{"formula": "tetragonal AgPd₉Ir₄Cr₈Mg₂", "sg": "P4/mmm", "xc": "r2SCAN", "maximum local magnetic moment [μ_B]": 2.97, "μ_0M [T]": 0.00, "absolute value of the spin polarization at E_F [%]": 0.00, "FM stabilisation energy against the most favourable competing order [meV per magnetic atom]": -274}